Crystal	Case	Functional	Remark	Arrhenius activation energy of desorption of the gaseous product (250 °C) [eV]	Log10 of the rate constant of desorption of the gaseous product in s⁻¹ (250 °C)
amorphous SiO2 with 4.1×10¹⁴ OH/cm²	reaction C5H15N2Si* + H* → CH4 + C4H12N2Si* at a full inhibitor layer of tris(dimethylamino)(methyl)silane (bound by SiMe(NMe2)3 + H* → SiC5H15N2* + C2H7N; 1.4 per nm²), 1.45 nm² cell	transition-state theory on HSE06-D3(BJ)//r²SCAN+rVV10	r2SCAN+rVV10 missed its lab check on layers' densities and losses; one patch of a glass that a learned potential made; the slab has a lower form	0.07	11.6